Simulation summary

[HSE06 on r²SCAN geometries] amorphous In-Ga-Zn oxide (In:Ga:Zn = 1:1:2), O atom (bonded to 1 In and 3 Zn; 3.88 Å from the defect) at interstitial H (charge +1; as a hydroxyl; nearest metals Zn at 2.6 Å, In at 2.6 Å, In at 2.8 Å, Zn at 2.8 Å and Ga at 3.0 Å) (remark: such values missed their lab check; a learned potential made the glass): ¹⁷O C_Q = -1.69 MHz